Simulation summary

Q: What does DFT-PBEsol give for Al_5 cluster on the clean MgO(100) surface (lowest-energy isomer identified, without surface reaction) (remark: the same calculation in r2SCAN+rVV10 missed its lab check)?
A: The per-atom dissociation energy of the supported cluster into isolated adatoms is 1.28 eV, the energy required to detach a single atom from the cluster onto the bare surface as an isolated adatom is 1.26 eV, the energy per atom above the bulk-metal reference is 1.13 eV, the energy released per atom on forming the adsorbed cluster from free gas-phase atoms (positive if exothermic) is 2.68 eV and the splitting energy into 3-atom + 2-atom adsorbed clusters is 2.24 eV.

Q: What does r²SCAN+rVV10 give for a 3-atom Al cluster on Ti(0001) (lowest form found, unreacted with the surface) (remark: this method missed its lab check; the slab's magnetism may be an artefact)?
A: The per-atom dissociation energy of the supported cluster into isolated adatoms is 0.27 eV, the energy required to detach a single atom from the cluster onto the bare surface as an isolated adatom is 0.47 eV, the energy per atom above the bulk-metal reference is -0.19 eV and the energy released per atom on forming the adsorbed cluster from free gas-phase atoms (positive if exothermic) is 3.93 eV.

Q: What does DFT-PBEsol give for a 6-atom Ru cluster on a free monolayer of MoS2, with one top S in 16 missing (lowest form found, unreacted with the surface) (remark: the same calculation in r2SCAN+rVV10 missed its lab check; each separated part has a vacancy of its own)?
A: The per-atom dissociation energy of the supported cluster into isolated adatoms is 0.17 eV, the energy required to detach a single atom from the cluster onto the bare surface as an isolated adatom is 0.36 eV and the splitting energy into 3-atom + 3-atom adsorbed clusters is 1.04 eV.

Q: What does HSE06+D3(BJ)//r²SCAN+rVV10 give for a 4-atom Pd cluster on monolayer WSe2 (lowest form found, unreacted with the surface) (remark: the same calculation in r2SCAN+rVV10 missed its lab check)?
A: The per-atom dissociation energy of the supported cluster into isolated adatoms is 0.17 eV, the energy released per atom on forming the adsorbed cluster from free gas-phase atoms (positive if exothermic) is 2.21 eV and the splitting energy into 2-atom + 2-atom adsorbed clusters is 0.53 eV.

Q: What does r²SCAN+rVV10 give for Rh_2 cluster on graphene (lowest-energy isomer identified, without surface reaction) (remark: this method missed its lab check)?
A: The per-atom dissociation energy of the supported cluster into isolated adatoms is 0.70 eV, the energy required to detach a single atom from the cluster onto the bare surface as an isolated adatom is 1.40 eV, the energy per atom above the bulk-metal reference is 3.69 eV and the energy released per atom on forming the adsorbed cluster from free gas-phase atoms (positive if exothermic) is 2.10 eV.

Q: What does DFT-PBEsol give for a 3-atom Ir cluster on bare RuO2(110) (lowest form found, unreacted with the surface) (remark: the same calculation in r2SCAN+rVV10 missed its lab check; rests on an intact structure that is metastable against reacting with the surface; the slab's magnetism may be an artefact)?
A: The per-atom dissociation energy of the supported cluster into isolated adatoms is 1.12 eV.

Q: What does DFT-PBEsol give for Bi_3 adsorbed on the (2×2) O(hcp)/Ru(0001) surface at 0.25 ML O coverage (lowest-energy isomer identified, without surface reaction) (remark: the same calculation in r2SCAN+rVV10 missed its lab check)?
A: The per-atom dissociation energy of the supported cluster into isolated adatoms is -0.02 eV, the energy required to detach a single atom from the cluster onto the bare surface as an isolated adatom is 0.12 eV and the energy released per atom on forming the adsorbed cluster from free gas-phase atoms (positive if exothermic) is 4.03 eV.

Q: What does DFT-PBEsol give for a 3-atom Ag cluster on TiN(111) capped by 1 ML O occupying the N sites of the following layer (lowest-energy isomer identified, without surface reaction) (remark: the same calculation in r2SCAN+rVV10 missed its lab check; an idealized termination)?
A: The per-atom dissociation energy of the supported cluster into isolated adatoms is 0.68 eV, the energy required to detach a single atom from the cluster onto the bare surface as an isolated adatom is 1.76 eV, the energy per atom above the bulk-metal reference is 1.31 eV and the energy released per atom on forming the adsorbed cluster from free gas-phase atoms (positive if exothermic) is 1.78 eV.

Q: What does RPBE give for a 6-atom Sb cluster on W(110) (lowest form found, unreacted with the surface) (remark: the same calculation in r2SCAN+rVV10 missed its lab check)?
A: The per-atom dissociation energy of the supported cluster into isolated adatoms is -0.17 eV, the energy required to detach a single atom from the cluster onto the bare surface as an isolated adatom is -0.10 eV, the energy released per atom on forming the adsorbed cluster from free gas-phase atoms (positive if exothermic) is 4.00 eV and the splitting energy into 3-atom + 3-atom adsorbed clusters is -0.04 eV.

Task: estimate the RPBE result for a 4-atom Ta cluster on bare tetragonal W2N(001), of the β-Mo2N type (lowest form found, unreacted with the surface) (remark: the same calculation in r2SCAN+rVV10 missed its lab check; rests on an intact structure that is metastable against reacting with the surface; the surface is metastable, as it has a lower form).
Answer: per-atom dissociation energy of the supported cluster into isolated adatoms 0.75 eV, energy required to detach a single atom from the cluster onto the bare surface as an isolated adatom 1.63 eV, energy per atom above the bulk-metal reference 0.94 eV, energy released per atom on forming the adsorbed cluster from free gas-phase atoms (positive if exothermic) 6.54 eV and splitting energy into 2-atom + 2-atom adsorbed clusters 2.26 eV

Q: What does DFT-PBEsol give for a cluster of 4 Zn atoms on the bare (0001) surface of α-Al2O3 (lowest-energy isomer identified, without surface reaction) (remark: the same calculation in r2SCAN+rVV10 missed its lab check)?
A: The per-atom dissociation energy of the supported cluster into isolated adatoms is 0.46 eV, the energy required to detach a single atom from the cluster onto the bare surface as an isolated adatom is 0.86 eV, the energy per atom above the bulk-metal reference is 0.83 eV, the energy released per atom on forming the adsorbed cluster from free gas-phase atoms (positive if exothermic) is 0.75 eV and the splitting energy into 2-atom + 2-atom adsorbed clusters is 0.94 eV.

Task: estimate the rev-vdW-DF2 result for a 3-atom Ni cluster on bare monoclinic HfO2(-111) (lowest form found, unreacted with the surface) (remark: the same calculation in r2SCAN+rVV10 missed its lab check; rests on an intact structure that is metastable against reacting with the surface).
Answer: per-atom dissociation energy of the supported cluster into isolated adatoms 1.08 eV and energy required to detach a single atom from the cluster onto the bare surface as an isolated adatom 1.51 eV

Q: What does rev-vdW-DF2 give for a 5-atom W cluster on monolayer h-BN (lowest form found, unreacted with the surface) (remark: the same calculation in r2SCAN+rVV10 missed its lab check)?
A: The per-atom dissociation energy of the supported cluster into isolated adatoms is 4.57 eV, the energy required to detach a single atom from the cluster onto the bare surface as an isolated adatom is 6.60 eV, the energy per atom above the bulk-metal reference is 3.81 eV, the energy released per atom on forming the adsorbed cluster from free gas-phase atoms (positive if exothermic) is 4.92 eV and the splitting energy into 3-atom + 2-atom adsorbed clusters is 6.80 eV.

Task: estimate the RPBE result for 6-atom Cu cluster on the Cu(111) surface (lowest-energy isomer identified, without surface reaction) (remark: the same calculation in r2SCAN+rVV10 missed its lab check).
Answer: per-atom dissociation energy of the supported cluster into isolated adatoms 0.30 eV, energy required to detach a single atom from the cluster onto the bare surface as an isolated adatom 0.48 eV, energy per atom above the bulk-metal reference 0.40 eV, energy released per atom on forming the adsorbed cluster from free gas-phase atoms (positive if exothermic) 2.63 eV, splitting energy into 4-atom + 2-atom adsorbed clusters 0.79 eV and splitting energy into 3-atom + 3-atom adsorbed clusters 0.90 eV

Q: What does DFT-PBEsol give for a 3-atom W cluster on Si(111), with one H on each top Si atom (lowest form found, including any reaction with the surface) (remark: the same calculation in r2SCAN+rVV10 missed its lab check; it reacts with the surface, and a lower structure may well be missing)?
A: The per-atom dissociation energy of the supported cluster into isolated adatoms is 0.41 eV, the energy per atom above the bulk-metal reference is 2.64 eV and the energy released per atom on forming the adsorbed cluster from free gas-phase atoms (positive if exothermic) is 6.51 eV.

Q: What does r²SCAN+rVV10 give for a 2-atom Pt cluster on bare NiSi(010), in the setting Pnma, whose b is the shortest axis (best structure found, including reacted configurations) (remark: this method missed its lab check; may include a change of the surface itself; it reacts with the surface, and a lower structure may well be missing; the thin slab distorts; the surface is metastable, as it has a lower form)?
A: The per-atom dissociation energy of the supported cluster into isolated adatoms is 0.06 eV, the energy per atom above the bulk-metal reference is -1.06 eV and the energy released per atom on forming the adsorbed cluster from free gas-phase atoms (positive if exothermic) is 7.17 eV.

Q: What does rev-vdW-DF2 give for a 4-atom platinum cluster supported on the bare (10-10) surface of wurtzite ZnO (lowest-energy isomer identified, without surface reaction) (remark: the same calculation in r2SCAN+rVV10 missed its lab check; rests on an intact structure that is metastable against reacting with the surface; the flat form isn't level)?
A: The per-atom dissociation energy of the supported cluster into isolated adatoms is 1.17 eV, the energy required to detach a single atom from the cluster onto the bare surface as an isolated adatom is 1.58 eV, the energy per atom above the bulk-metal reference is 1.71 eV and the splitting energy into 2-atom + 2-atom adsorbed clusters is 2.61 eV.

Q: What does RPBE give for Mo_2 cluster on clean Si-Co-Si-trilayer-terminated CoSi2(111) (lowest-energy isomer identified, without surface reaction) (remark: the same calculation in r2SCAN+rVV10 missed its lab check; the flat form isn't level)?
A: The per-atom dissociation energy of the supported cluster into isolated adatoms is -0.86 eV, the energy required to detach a single atom from the cluster onto the bare surface as an isolated adatom is -1.73 eV, the energy per atom above the bulk-metal reference is 1.03 eV and the energy released per atom on forming the adsorbed cluster from free gas-phase atoms (positive if exothermic) is 4.63 eV.

Task: estimate the DFT-PBEsol result for a 2-atom Au cluster on clean beta-phase Si3N4(0001) (lowest-energy isomer identified, without surface reaction) (remark: the same calculation in r2SCAN+rVV10 missed its lab check; the surface is metastable, as it has a lower form; the flat form isn't level).
Answer: per-atom dissociation energy of the supported cluster into isolated adatoms 0.59 eV, energy required to detach a single atom from the cluster onto the bare surface as an isolated adatom 1.19 eV, energy per atom above the bulk-metal reference 0.46 eV and energy released per atom on forming the adsorbed cluster from free gas-phase atoms (positive if exothermic) 3.27 eV

Task: estimate the DFT-PBEsol result for a 6-atom Pt cluster on Ir(111) (lowest form found, unreacted with the surface) (remark: the same calculation in r2SCAN+rVV10 missed its lab check; a larger cell may hold a lower, longer shape).
Answer: per-atom dissociation energy of the supported cluster into isolated adatoms 0.60 eV, energy required to detach a single atom from the cluster onto the bare surface as an isolated adatom 1.06 eV, energy per atom above the bulk-metal reference 0.42 eV, splitting energy into 4-atom + 2-atom adsorbed clusters 1.62 eV and splitting energy into 3-atom + 3-atom adsorbed clusters 1.42 eV

Q: What does r²SCAN+rVV10 give for a 5-atom Cu cluster on bare bixbyite In2O3(111) (lowest form found, unreacted with the surface) (remark: this method missed its lab check)?
A: The per-atom dissociation energy of the supported cluster into isolated adatoms is 0.17 eV, the energy required to detach a single atom from the cluster onto the bare surface as an isolated adatom is 0.20 eV, the energy per atom above the bulk-metal reference is 1.11 eV and the energy released per atom on forming the adsorbed cluster from free gas-phase atoms (positive if exothermic) is 3.02 eV.

Q: What does DFT-PBEsol give for Zn_2 cluster on the clean AlN(10-10) surface (lowest-energy isomer identified, without surface reaction) (remark: the same calculation in r2SCAN+rVV10 missed its lab check)?
A: The per-atom dissociation energy of the supported cluster into isolated adatoms is 0.00 eV, the energy required to detach a single atom from the cluster onto the bare surface as an isolated adatom is 0.01 eV, the energy per atom above the bulk-metal reference is 0.61 eV and the energy released per atom on forming the adsorbed cluster from free gas-phase atoms (positive if exothermic) is 0.97 eV.

Q: What does r²SCAN+rVV10 give for Ti_6 cluster on the clean TiC(100) surface (lowest-energy isomer identified, without surface reaction) (remark: this method missed its lab check; a larger cell may hold a lower, longer shape; rests on an intact structure that is metastable against reacting with the surface)?
A: The per-atom dissociation energy of the supported cluster into isolated adatoms is 0.40 eV, the energy required to detach a single atom from the cluster onto the bare surface as an isolated adatom is 0.41 eV, the energy per atom above the bulk-metal reference is 0.69 eV, the energy released per atom on forming the adsorbed cluster from free gas-phase atoms (positive if exothermic) is 4.19 eV, the splitting energy into 4-atom + 2-atom adsorbed clusters is 0.78 eV and the splitting energy into 3-atom + 3-atom adsorbed clusters is 0.70 eV.

Q: What does r²SCAN+rVV10 give for a 6-atom Mo cluster on bare GaN(10-10) (lowest form found, unreacted with the surface) (remark: this method missed its lab check; a larger cell may hold a lower, longer shape; the flat form isn't level)?
A: The per-atom dissociation energy of the supported cluster into isolated adatoms is 1.48 eV, the energy required to detach a single atom from the cluster onto the bare surface as an isolated adatom is 2.08 eV, the energy per atom above the bulk-metal reference is 1.89 eV and the energy released per atom on forming the adsorbed cluster from free gas-phase atoms (positive if exothermic) is 4.09 eV.